Simulation summary

Task: estimate the r2SCAN result for Mg4ZnIn5 [P4/mmm].
Answer: lattice constant a 3.183 angstrom, unit cell dimension c 21.83 angstrom, ρ_calc 5.530 g/cc, nearest-neighbor distance averaged over all atoms 3.120 angstrom and minimum interatomic distance 3.055 angstrom

Q: What does r2SCAN give for Co6HfZr2Si6 [Fmmm]?
A: The lattice constant a is 5.250 angstrom, the b lattice parameter is 9.585 angstrom, the unit cell dimension c is 15.75 angstrom, the ρ_calc is 7.401 g/cc, the nearest-neighbor distance averaged over all atoms is 2.352 angstrom and the average bond length from Zr to its 16 closest atoms is 2.954 angstrom.

Task: estimate the r2SCAN result for Sn(In) in InAl2NP2 [Imm2] (1/5 substitution).
Answer: lattice constant a 3.806 angstrom, b lattice parameter 11.04 angstrom, unit cell dimension c 5.258 angstrom, mean dopant–neighbour distance over the 4 closest atoms 2.455 angstrom and relative change in volume per atom 0.664 %

Task: estimate the PBEsol result for Si(Sn) in CsKZnSn [P2_1/m] (1/8 substitution).
Answer: lattice constant a 6.449 angstrom, b lattice parameter 6.376 angstrom, unit cell dimension c 7.675 angstrom, mean dopant–neighbour distance over the 2 closest atoms 2.345 angstrom and relative change in volume per atom -1.627 %

Task: estimate the r2SCAN result for Ta substituting for Sc (3-fold site) in Sc4InN3 [P63/mmc] (1 in 24).
Answer: lattice constant a 3.222 angstrom, unit cell dimension c 25.06 angstrom, mean dopant–neighbour distance over the 3 closest atoms 2.095 angstrom and relative change in volume per atom -0.699 %

Task: estimate the r2SCAN result for Au substituting for Ni (next to 9 Ni and 3 Pt) in Pt3Ni5 [C2/m] (1 in 15).
Answer: lattice constant a 11.32 angstrom, b lattice parameter 2.674 angstrom, unit cell dimension c 8.777 angstrom, mean dopant–neighbour distance over the 12 closest atoms 2.662 angstrom and relative change in volume per atom 2.443 %

Task: estimate the r2SCAN result for TaPt [P4/nmm].
Answer: lattice constant a 3.346 angstrom and unit cell dimension c 5.969 angstrom

Q: What does HSE06 give for Se(S) (site 1 of 2) in Cd2OS [Cm] (doped with 25% selenium)?
A: The lattice constant a is 12.93 angstrom, the b lattice parameter is 3.901 angstrom, the unit cell dimension c is 6.657 angstrom, the mean dopant–neighbour distance over the 4 closest atoms is 2.618 angstrom and the relative change in volume per atom is 1.460 %.

Task: estimate the rVV10 result for Te(Br) in PtCl2Br2 [P-1] (1/14 substitution).
Answer: lattice constant a 3.798 angstrom, b lattice parameter 5.657 angstrom, unit cell dimension c 5.810 angstrom, mean dopant–neighbour distance over the 2 closest atoms 2.667 angstrom and relative change in volume per atom 0.910 %

Q: What does r2SCAN give for LaRuGeSi2 [I4mm]?
A: The lattice constant a is 4.293 angstrom and the unit cell dimension c is 10.15 angstrom.

Task: estimate the r2SCAN result for RhCu2Al3 [P4/mmm].
Answer: lattice constant a 3.015 angstrom and unit cell dimension c 8.617 angstrom

Q: What does r2SCAN give for Al(Ga) (site 2 of 3) in InGa2As3 [Pmm2] (1/8 substitution)?
A: The lattice constant a is 4.105 angstrom, the b lattice parameter is 12.34 angstrom, the unit cell dimension c is 5.821 angstrom, the mean dopant–neighbour distance over the 4 closest atoms is 2.468 angstrom and the relative change in volume per atom is 0.115 %.

Q: What does r2SCAN give for Mo(Ta) in Ta2RhC [R-3m] (1/14 substitution)?
A: The lattice constant a is 3.060 angstrom, the unit cell dimension c is 20.35 angstrom, the mean dopant–neighbour distance over the 3 closest atoms is 2.113 angstrom and the relative change in volume per atom is -0.431 %.

Task: estimate the r2SCAN result for Pb(Ag) in La3Ag2Al7 [R-3m] (1/8 substitution).
Answer: lattice constant a 5.727 angstrom, unit cell dimension c 27.15 angstrom, mean dopant–neighbour distance over the 6 closest atoms 2.891 angstrom and relative change in volume per atom 1.298 %

Task: estimate the HSE06 result for As substituting for P (site 2 of 2) in RbNaMg2P2 [P4mm] (25% As).
Answer: lattice constant a 4.401 angstrom, unit cell dimension c 7.932 angstrom and mean dopant–neighbour distance over the 4 closest atoms 2.667 angstrom

Task: estimate the r²SCAN+D3(BJ) result for Zn(In) in InSiTe3 [P-31m] (1/6 substitution).
Answer: lattice constant a 7.032 angstrom, unit cell dimension c 7.193 angstrom, mean dopant–neighbour distance over the 6 closest atoms 2.917 angstrom and relative change in volume per atom -1.791 %

Q: What does r2SCAN give for Ga(Si) (site 4 of 5) in GeSi7 [Pmma] (1/28 substitution)?
A: The lattice constant a is 3.873 angstrom, the b lattice parameter is 7.696 angstrom, the unit cell dimension c is 11.01 angstrom, the mean dopant–neighbour distance over the 4 closest atoms is 2.403 angstrom and the relative change in volume per atom is 0.469 %.

Task: estimate the r2SCAN result for Pd(Al) in zinc-blende AlN (1/27 substitution).
Answer: lattice constant a 4.387 angstrom, mean dopant–neighbour distance over the 4 closest atoms 2.085 angstrom and relative change in volume per atom 1.205 %

Task: estimate the r2SCAN result for Mg substituting for Sn in AuInSn [P42/mmc] (1 in 8).
Answer: lattice constant a 4.672 angstrom, unit cell dimension c 6.616 angstrom, mean dopant–neighbour distance over the 4 closest atoms 2.820 angstrom and relative change in volume per atom -1.452 %

Task: estimate the HSE06 result for Mg2CdZnTe4 [Amm2].
Answer: lattice constant a 4.524 angstrom, b lattice parameter 9.071 angstrom and unit cell dimension c 12.84 angstrom

Task: estimate the r2SCAN result for Ba3Sr3Mg2 [Immm].
Answer: lattice constant a 6.069 angstrom, b lattice parameter 6.096 angstrom, unit cell dimension c 21.86 angstrom, ρ_calc 2.971 g/cc, nearest-neighbor distance averaged over all atoms 3.829 angstrom and minimum interatomic distance 3.657 angstrom

Task: estimate the HSE06 result for Cd(Zn) (site 2 of 2) in HgZn3Se4 [Pmn2_1] (doped with 16.7% cadmium).
Answer: lattice constant a 8.305 angstrom, b lattice parameter 7.168 angstrom, unit cell dimension c 6.796 angstrom, mean dopant–neighbour distance over the 4 closest atoms 2.641 angstrom and relative change in volume per atom 2.843 %

Task: estimate the PBEsol result for Co6NiSi7 [C2/m].
Answer: lattice constant a 16.10 angstrom, b lattice parameter 3.885 angstrom and unit cell dimension c 4.776 angstrom

Task: estimate the r²SCAN+D3(BJ) result for Te(S) (site 3 of 3) in Ta2WS5Se [Cm] (1/20 substitution).
Answer: lattice constant a 5.736 angstrom, b lattice parameter 9.922 angstrom, unit cell dimension c 6.493 angstrom, mean dopant–neighbour distance over the 3 closest atoms 2.764 angstrom and relative change in volume per atom 1.874 %